First-principles data

Task: estimate the r2SCAN+U shifted to the HSE06 gap result for V3BO6 in #62.
Answer: calculated absorption onset relative to the band gap 0.15 eV, optical absorption edge at 10 μm⁻¹ (direct transitions only) 2.55 eV, absorption coefficient at 589 nm from direct transitions 0.00 per μm and photovoltaic efficiency limit of a 0.5 μm film from direct optical transitions 16.8 %